Computed values

isotropic Eliashberg theory in PBEsol run on Ti6O (#163) finished: superconducting temperature by isotropic Eliashberg theory = 0.5 K
r²SCAN run on Mn5PdS8 (F-43m) finished: formation energy = -0.84 eV/atom
HSE run on Si2ON2 (Cmc21) finished: theoretical least direct gap = 6.70 eV
Meep, on r2SCAN+rVV10 run on In3Te2 (R-3m) finished: wire-grid extinction ratio at 248 nm = 17.4 dB, wire-grid transmittance at 248 nm = 44 %
Boltzmann equation in the hybrid HSE06 run on Ba3Cr2S6 (#167), temperature: 300 (remark: without scattering by spins) finished: mean lattice thermal conductivity at 300 K by the Boltzmann equation in HSE06 = 2.07 W/(m K), lattice thermal conductivity in its worst direction at 300 K by the Boltzmann equation in HSE06 = 1.64 W/(m K), ratio of the best direction's lattice thermal conductivity to the worst's at 300 K by the Boltzmann equation in HSE06 = 1.79
r2SCAN+U run on LiV2O5 (Pmn21) finished: density = 3.32 g/cm³, energy above competing phases = 52 meV/atom
r2SCAN with the coupling to phonons run on Sc3SiSe2 (#15) finished: Sommerfeld coefficient γ in r2SCAN, with any correction for spin-orbit coupling = 5.54 mJ/(mol K²)
r²SCAN run on Sr3NpO6 (#148) finished: formation energy = -3.26 eV/atom [experiment: Sr3NpO6 (phase not stated): formation enthalpy -3125.8 kJ/mol (single crystal, 298 K)]
r²SCAN run on layered perovskite Ca3Ti2O7 finished: bulk modulus = 156 GPa
r²SCAN run on Ti3Si2 (#127) finished: ratio of the second-greatest to the greatest of the three principal plasma energies = 0.68, share of sunlight that a flat surface absorbs = 47 %, transmittance of daylight through a film 10 nm thick = 27 %, plasmonic quality −ε1/ε2 at 633 nm = 0.00, reflectance at 633 nm = 50 %, contrast of the reflectance between polarisations at 633 nm = 2 points
the Bethe-Salpeter equation for an X-ray absorption spectrum (on r2SCAN's bands) run on chlorotrifluoromethane (#36) finished: cross-section at the first peak of the C K edge by the Bethe-Salpeter equation = 6.30 Mb
r²SCAN run on Sm2Pd2In (#127) finished: phonon-limited resistivity at 300 K along the best direction = 38.31 μΩ cm
r2SCAN, of the electrons alone, at long wavelengths run on SrSm2Al2O7 (#139) finished: birefringence = 0.007, refractive index = 1.983
an optimally tuned hybrid (PBE-based, with a spin-orbit correction) run on Sr2Si5N8 (Pmn21) finished: theoretical excess of the least direct gap over the band gap, by the optimally tuned hybrid = 0.05 eV
r2SCAN+rVV10 run on ErNi2P2 (#139) finished: shear modulus = 95 GPa, Young's modulus = 241 GPa
Boltzmann equation in r2SCAN run on Er2GaTe (#63) finished: share of the lattice thermal conductivity that is tunnelling between modes at 300 K by the Boltzmann equation in r2SCAN = 2.16 %, mean width of the phonons, as a share of their frequency, at 300 K by the Boltzmann equation in r2SCAN = 1.06 %
HSE run on AgPtO2 (#10) finished: theoretical band gap = 1.66 eV
r²SCAN run on Y2O2(O2) (#164) finished: density = 4.92 g/cm³, energy above competing phases = 124 meV/atom
rev-vdW-DF2 run on Ba8Pt3Ag (#166) finished: volume = 44.8 Å³/atom
r²SCAN run on Zr3SnC (#63) finished: magnetic moment = 0.00 μB/atom
r2SCAN+U run on Li4Mn3Ti5O16 (#1) (remark: the magnetic order is undecided) finished: largest atomic moment = 3.99 μB, magnetisation = 0.20 T, lead of parallel spins over the best other order = -13 meV per magnetic atom
r2SCANh run on BaTaO3 (#221) finished: largest atomic moment = 0.13 μB, magnetisation = 0.06 T
r2SCAN's bands fitted to HSE06's (with spin-orbit coupling) run on CaGeSe2 (R-3m), temperature: 900, bands: hse06, carriers: holes, doping: 19 finished: band gap of the bands used, in HSE06 with spin-orbit coupling = 1.91 eV
r²SCAN run on Ra2MnZn2As2O2 (#139) (remark: the magnetic order is undecided) finished: largest atomic moment = 4.04 μB, magnetisation = 0.31 T, size of the spin polarisation at Fermi level = 47 %, lead of parallel spins over the best other order = -2 meV per magnetic atom
HSE run on Tl4SiS4 (Cc) (remark: with a line 87% as strong at 388 cm⁻¹) finished: strongest Raman line between 150 and 450 cm⁻¹ in HSE06 = 173 cm⁻¹
r2SCAN with the gap of HSE06, with independent particles run on GeSiO4 (#152) finished: highest principal long-wave refractive index = 1.60, energy of the single oscillator that stands for its dispersion = 13.4 eV
r²SCAN run on Fe3CoGa (#166) finished: formation energy = -0.14 eV/atom
r²SCAN run on strontium pyrotantalate (#63) finished: electronic permittivity = 4.12, lowest optical vibration at Γ = -15 cm⁻¹, highest vibration at Γ, with the longitudinal shift = 880 cm⁻¹
r²SCAN run on Ta3Mo (Immm) finished: volume = 17.4 Å³/atom
HSE run on GaAlAsP (#160) finished: theoretical least direct gap = 2.10 eV
HSE run on K3NdSb2O6 (#147) (remark: 4f levels left out) finished: theoretical band gap = 3.94 eV
r²SCAN run on Cd4OSe3 (#215) finished: magnetic moment = 0.00 μB/atom